Calculated properties

We ran r²SCAN+U on LiNiCoF5 (C2/c) and found that its maximum altermagnetic spin splitting is 0.16 eV, its average AM spin splitting is 0.030 eV and its energy of the lowest non-altermagnetic order relative to the lowest altermagnetic order is 2.1 meV per magnetic atom.

When TlCuMnS2 (Cc) is calculated with DFT-r2SCAN, the maximum altermagnetic spin splitting is 0.41 eV and the average AM spin splitting is 0.064 eV.